- Sc4Mg3Zr [P4/mmm]: r²SCAN resistivity × MFP, worst axis 46.7 ×10⁻¹⁶ Ω m²
- Mg₂AgGa₃ [Pmm2]: r²SCAN resistivity × MFP, worst axis 15.5 ×10⁻¹⁶ Ω m²
- La₈CoCu₂ [C2/m]: r²SCAN resistivity × MFP, worst axis 33.2 ×10⁻¹⁶ Ω m², spin polarization of the current 28 %
- Ca₃CuGe₂ [Pnma]: r²SCAN resistivity × MFP, worst axis 73.4 ×10⁻¹⁶ Ω m²
- CaAg₂Ga₆ [Immm]: r²SCAN resistivity × MFP, worst axis 18.4 ×10⁻¹⁶ Ω m²
- YZn₆Ga₂ [P4/mmm]: r²SCAN resistivity × MFP, worst axis 15.8 ×10⁻¹⁶ Ω m²
- Cu₂Se [C2/m]: r²SCAN+rVV10 resistivity × MFP, worst axis 104 ×10⁻¹⁶ Ω m²
- NiCuZn [Imm2]: r²SCAN resistivity × MFP, worst axis 10.2 ×10⁻¹⁶ Ω m²
- SrLaCu₂Sb₂ [P3̄m1]: r²SCAN+rVV10 resistivity × MFP, worst axis 153 ×10⁻¹⁶ Ω m²
- ZrFeCoSi₂ [I4̄m2]: r²SCAN resistivity × MFP, worst axis 16.5 ×10⁻¹⁶ Ω m²
- Y₅PTe₅ [C2/m]: r²SCAN+rVV10 resistivity × MFP, worst axis 35.9 ×10⁻¹⁶ Ω m²
- Ca₃Ag₂Sn₄ [C2/m]: r²SCAN resistivity × MFP, worst axis 59.8 ×10⁻¹⁶ Ω m²
- YFeSi [Pnma]: r²SCAN resistivity × MFP, worst axis 68.8 ×10⁻¹⁶ Ω m²
- Ni₂PtAl [I4̄m2]: r²SCAN resistivity × MFP, worst axis 10.3 ×10⁻¹⁶ Ω m², spin polarization of the current 50 %
- Ca₃Ag₂Au [Cmmm]: r²SCAN resistivity × MFP, worst axis 10.4 ×10⁻¹⁶ Ω m²
- CaMgAuGa [C2/m]: r²SCAN resistivity × MFP, worst axis 21.8 ×10⁻¹⁶ Ω m²